Within r²SCAN, PtAg3 [Pm-3m] is found to have a total magnetic moment per atom of 0.0 μB per atom. Ir2Ba3O9 [R-3c] (j: 1.2, double counting: following, kelvin: 600) was studied in r²SCAN+DMFT at 600 K with J = 1.2 eV, paramagnetic, where its largest long-lived local moment along one axis in paramagnetic DMFT equals 2.16 Bohr magnetons and its largest unscreened (instantaneous) local moment along one axis within DMFT equals 2.54 Bohr magnetons. SnNb2C MAX phase was studied in G0W0 from r²SCAN, where its Fermi-level band narrowing in r2SCAN-based single-shot GW equals 0.00 %, its occupied quasiparticle bandwidth from one-shot GW on r2SCAN equals 11.13 eV and its Z(EF) from r2SCAN-based G0W0 equals 0.729. GaGe2Bi [I-42d] was studied in r²SCAN+rVV10, where its total magnetic moment per atom equals 0.0 μB per atom. Within r²SCAN, Cu2TmGe2 [I4/mmm] (wavelength: 710, thickness: 10) is found to have a minimum plasma energy over polarizations of 4.27 eV, an intermediate-to-maximum principal plasma frequency ratio of 1, a 710 nm reflectivity of 58 %, a −ε1/ε2 at 710 nm of 0.23, a color coordinate L* of 75 and an a* (+ red, − green) of 4. Within r²SCAN, Sn2Na5 [R-3m] is found to have a calculated band gap of 0.0 eV. Ga5As3Se3 [Pmm2] was studied in r²SCAN+rVV10, where its bulk modulus B0 equals 54 GPa. The (041) surface plane of VYB4 [Pbam] was studied in r²SCAN, where its surface energy equals 2.5 J m⁻². Within r²SCAN, Mg2GeSiN4 [Pc] is found to have a mass density of 3.82 g/cm³, a decomposition energy ΔEd (compound minus competing phases) of 3 meV atom⁻¹ and a cohesive energy (E_coh) of 4.93 eV per atom. The (001) surface plane of Cu2Sr3O4Cl2 [I4/mmm] was studied in r²SCAN, where its surface energy equals 0.1 J m⁻². Within phonons alone in PBEsol, with the spins held in order, at 300 K, CaZrMn4Si4 [P4/mmm] is found to have an electron MFP for e-ph scattering ℓe-ph(300 K) of 5.7 nm and an intrinsic (phonon-limited) resistivity ρ at 300 K of 39.75 μΩ·cm. Within r²SCAN+U, at 300 K with vibrations, CrGeO4 [I4_1md] is found to have a V(300 K) from r2SCAN+U including phonons of 9.49 Å3/atom.